## rs-ZnO with 16.7 cation% Li and 16.7 cation% Al, stress-free, one quasi-random Zn32Li8Al8O48 cell
HSE06 on r2SCAN+rVV10 geometries results
remark: not checked against measurements
highest filled level relative to the wurtzite phase's (aligned at the anions): -0.30 eV
lowest empty level relative to the wurtzite phase's (aligned at the anions): 0.56 eV

## layered hexagonal (held flat) GaN with Li on 4.17% of the cation sites and Si on 8.33% of the cation sites, stress-free, one quasi-random Ga42Si4Li2N48 cell
HSE06 on r2SCAN+rVV10 geometries results
remark: not checked against measurements
highest filled level relative to the wurtzite phase's (aligned at the anions): 0.14 eV
lowest empty level relative to the wurtzite phase's (aligned at the anions): -0.06 eV